First-principles data

tetragonal CsTaWO6 (P4_122) was studied in r²SCAN (remark: with most of the surface rearranged), where its flatness of the equilibrium shape equals 1 and its elongation of the equilibrium shape equals 1.02. Within r²SCAN, Sr2(SO4)2·H2O (P31) (remark: with most of the surface rearranged) is found to have a flatness of the equilibrium shape of 1. Within r²SCAN, Na2Mg2Zr8Cd3N4 (P3m1) is found to have a flatness of the equilibrium shape of 3.11, a share of the equilibrium shape on its main form of face of 63 %, a mean surface energy of the equilibrium shape of 0.72 J/m², a formation energy of a 5 nm particle of -0.709 eV per atom and a sphericity of the equilibrium shape of 0.71. RbAsSeS5 (Pmn21) (face: (1 1 0)) was studied in r2SCAN+rVV10, where its flatness of the equilibrium shape equals 1.06.